DFT results

According to SCAN, Ba2AuCu (Fm-3m) (remark: doubtful) has a ⟨vF⟩ of 4.833 10⁵ m/s.
According to DFT (r2SCAN), GaB2Sb3 (P3m1) has a volume of 21.4 Å3/atom.